Calculated properties

Task: estimate the PBEsol result for a neutral N-on-C antisite (next to 3 Hf and 3 Ti) in Hf3TiC2N2 [R3m] (32-atom cell).
Answer: density of electronic states g(E) within roughly 0.4 eV on either side of the Fermi level 0.270 states/eV per atom

Q: What does LDA give for a neutral Ta vacancy in HfTaNbC3 [P3m1] (24-atom cell)?
A: The density of electronic states g(E) within roughly 0.4 eV on either side of the Fermi level is 0.291 states/eV per atom.

Task: estimate the r2SCAN+D3(BJ) result for the Zr_Hf defect in HfSiTe [P4/nmm] (dopant: Zr, 25%).
Answer: density of electronic states g(E) within roughly 0.4 eV on either side of the Fermi level 0.212 states/eV per atom

Task: estimate the r²SCAN result for the N_O defect in rutile WO2 (dopant: N, 12.5%).
Answer: density of electronic states g(E) within roughly 0.4 eV on either side of the Fermi level 0.325 states/eV per atom

Task: estimate the WC result for a neutral Nb vacancy in GaNb4Se8 [F-43m] (26-atom cell).
Answer: density of electronic states g(E) within roughly 0.4 eV on either side of the Fermi level 0.531 states/eV per atom

Task: estimate the PBE result for GaCoAgO3 [Pmn2_1].
Answer: density of electronic states g(E) within roughly 0.4 eV on either side of the Fermi level 0.468 states/eV per atom, degree of spin polarisation around EF -86.53 % and maximum spin magnetic moment on a single atom 2.378 Bohr magnetons

Q: What does SCAN give for CrB-type CaSi [Cmcm]?
A: The density of electronic states g(E) within roughly 0.4 eV on either side of the Fermi level is 0.356 states/eV per atom.

Q: What does PW91 give for the Mg_Ag defect in SnAgLi2 [F-43m] (site fraction 1/8)?
A: The density of electronic states g(E) within roughly 0.4 eV on either side of the Fermi level is 0.247 states/eV per atom.

Q: What does RPBE give for full-Heusler Co2MnSi?
A: The density of electronic states g(E) within roughly 0.4 eV on either side of the Fermi level is 0.346 states/eV per atom, the degree of spin polarisation around EF is 68.98 % and the maximum spin magnetic moment on a single atom is 2.882 Bohr magnetons.
In experiments on Co2MnSi (Fm-3m), the ordered moment is 3.57 μB (Heusler, for Mn).

Q: What does PBE+D3(BJ) give for AlGa3C2O2 [Pm]?
A: The density of electronic states g(E) within roughly 0.4 eV on either side of the Fermi level is 0.115 states/eV per atom and the energy of mixing ΔE_mix (reference states: Ga2CO and Al2CO, both in space group R3m) is -31.84 meV atom⁻¹.

Task: estimate the WC result for In3YAs2Br6 [Fmmm].
Answer: density of electronic states g(E) within roughly 0.4 eV on either side of the Fermi level 0.498 states/eV per atom

Q: What does PBE give for ZnSnMg2O4 [P4/mmm]?
A: The density of electronic states g(E) within roughly 0.4 eV on either side of the Fermi level is 0.115 states/eV per atom.

Q: What does PBEsol give for Ga2In2AsPSb2 [Cm]?
A: The density of electronic states g(E) within roughly 0.4 eV on either side of the Fermi level is 0.095 states/eV per atom, the highest Γ-point phonon frequency of the simulation cell is 307.5 cm-1 and the energy of mixing ΔE_mix (reference states: InGaAsSb and InGaPSb, both in space group Cm) is 8.173 meV atom⁻¹.

Q: What does r²SCAN give for the H_i^{0} defect in ReWO6 [P4/mmm] (32 atoms/cell)?
A: The density of electronic states g(E) within roughly 0.4 eV on either side of the Fermi level is 0.191 states/eV per atom.

Task: estimate the LDA result for the V_O^{0} defect in Mn2OS [R-3m] (28 atoms/cell) (remark: not the ground state).
Answer: density of electronic states g(E) within roughly 0.4 eV on either side of the Fermi level 0.590 states/eV per atom, degree of spin polarisation around EF -2.29 %, M_tot per cell 56.94 Bohr magnetons and maximum spin magnetic moment on a single atom 4.197 Bohr magnetons

Q: What does PBEsol give for the V_Ni^{0} defect in bunsenite (NiO) (32 atoms/cell) (remark: doubtful)?
A: The density of electronic states g(E) within roughly 0.4 eV on either side of the Fermi level is 0.849 states/eV per atom, the M_tot per cell is 10.91 Bohr magnetons and the maximum spin magnetic moment on a single atom is 0.739 Bohr magnetons.

Q: What does revTPSS give for CrSi [P213]?
A: The density of electronic states g(E) within roughly 0.4 eV on either side of the Fermi level is 0.975 states/eV per atom.

Q: What does PBE give for the Ni_Fe defect in filled skutterudite Fe4LaP12 (dopant: Ni, 25%) (remark: doubtful)?
A: The density of electronic states g(E) within roughly 0.4 eV on either side of the Fermi level is 0.224 states/eV per atom.

Task: estimate the PBE result for Zr substituting for Hf in Hf2TiN3 [I4/mmm] (1 in 10).
Answer: density of electronic states g(E) within roughly 0.4 eV on either side of the Fermi level 0.368 states/eV per atom

Q: What does r²SCAN give for orthorhombic OsB2 [Pmmn]?
A: The density of electronic states g(E) within roughly 0.4 eV on either side of the Fermi level is 0.202 states/eV per atom.

Q: What does BLYP+U give for β-NiS?
A: The density of electronic states g(E) within roughly 0.4 eV on either side of the Fermi level is 0.453 states/eV per atom.

Q: What does LDA give for the V_Zr^{0} defect in rock-salt ZrN (54 atoms/cell)?
A: The density of electronic states g(E) within roughly 0.4 eV on either side of the Fermi level is 0.279 states/eV per atom.

Task: estimate the PBE result for AuAg4In3 [P-6m2].
Answer: density of electronic states g(E) within roughly 0.4 eV on either side of the Fermi level 0.310 states/eV per atom

Task: estimate the optB88-vdW result for beta-CoAl.
Answer: density of electronic states g(E) within roughly 0.4 eV on either side of the Fermi level 0.515 states/eV per atom, VRH shear modulus G 106.7 GPa, polycrystalline Young's modulus (Hill) 267.8 GPa, ν (Hill average) 0.254, polycrystalline longitudinal sound velocity 7.227 km/s and polycrystalline shear wave velocity 4.149 km/s
In experiments on it, the Young's modulus is 294 GPa (B2).